Calculations on orthorhombic AlLiI4 (space group Pban, no. 50) with LDA (remark: doubtful: it includes the strain energy of another functional's geometry) yield an energy relative to the ordered P-4m2 structure of -220.5 meV/atom.

With RPBE, we obtain for Mn3Ru3In2C2 (space group P4mm) (remark: doubtful: it includes the strain energy of another functional's geometry) an energy relative to the ordered P-4m2 structure of -10.48 meV/atom.